Calculated properties

CCHCHCHCCH₂CH₂CHO adsorbed on the Rh(111) surface was studied in rev-vdW-DF2 (remark: some starts fell apart, so it may be short-lived), where its shortest C–Rh bond length between adsorbate and surface equals 1.97 angstrom, its shortest O–Rh bond length between adsorbate and surface equals 2.17 angstrom, its largest C-C bond length inside the adsorbate equals 1.53 angstrom and its internal C-O bond length of the adsorbate equals 1.39 angstrom.